First-principles data

Al2PAs (P3m1) / GGA-PBEsol / static dielectric constant: 11.1
rock-salt BaS, under biaxial strain of +1% in the (001) plane / GGA-PBEsol / static dielectric constant: 15.0 [observed: unstrained BaS (Fm-3m): static permittivity 11.3]
AlBN2 (P3m1), (0001) in-plane biaxial strain of +4.5%, no out-of-plane cell relaxation / GGA-PBEsol / static dielectric constant: 13.6
BN (F-43m), at 4.5 GPa / r2SCAN+D3(BJ) / static dielectric constant: 6.8 [observed: BN (zincblende, F-43m) at ambient pressure: static permittivity 7.1]
InGa3P4 (R3m), (0001) in-plane biaxial strain of +3%, no out-of-plane cell relaxation / GGA-PBEsol (remark: doubtful) / static dielectric constant: 14.8
SrCl2 (Pnnm) / GGA-PBEsol / static dielectric constant: 7.4 [observed: SrCl2 (Fm-3m): static permittivity 9.19 (298 K)]
CdZnSSe (P3m1), under biaxial strain of +2% in the (0001) plane / GGA-PBE (remark: doubtful) / static dielectric constant: 10.9
ZnSiN2 (R3m) / GGA-PBEsol (remark: doubtful) / static dielectric constant: 10.8
Ti2Pt2GeSi (P-4m2) / r2SCAN meta-GGA (remark: doubtful) / static dielectric constant: 22.0
zinc-blende GaN (F-43m), at 4 GPa / GGA-PBE / static dielectric constant: 10.6 [observed: GaN (zincblende, F-43m) at ambient pressure: static permittivity 9.4 (300 K)]
SiPBr (Ima2) / PBE+D3(BJ) (remark: doubtful) / static dielectric constant: 19.0
zabuyelite (Li2CO3) (C2/c), +2.4% biaxial strain in the (001) plane, other dimensions held / GGA-PBEsol / static dielectric constant: 5.8 [observed: unstrained Li2CO3 (monoclinic, C2/c): static permittivity 4.9 (at 166 kHz)]
zircon ThGeO4, ε = -3% along [100], all other strain components zero / r2SCAN meta-GGA / static dielectric constant: 13.0
Al4P3As (P-4m2), under biaxial strain of +0.75% in the (001) plane / GGA-PBE / static dielectric constant: 10.8
GaAl2PAs2 (P3m1), at 0.5 GPa / GGA-PBEsol / static dielectric constant: 12.3
Ga5AlP6 (C222), under biaxial strain of -2.4% in the (001) plane / GGA-PBEsol / static dielectric constant: 12.1